DFT (PBEsol) run on CoPd₂(001) surface (No. 12), film thickness 5.9 Å finished: density of states within about 0.2 eV of the Fermi level = 0.998 states/eV per atom, spin polarisation near the Fermi level = -69.65 %, largest spin moment on one atom = 2.086 μB